Computed values

Sb16Se21S3 [P-1], S vacancy, site 2i at 0.12 0.81 0.3 / DD-RSH-CAM (remark: further charges may be stable) / (0/2+) CTL above the VBM 0.83 eV / (0/2+) CTL below the CBM 0.60 eV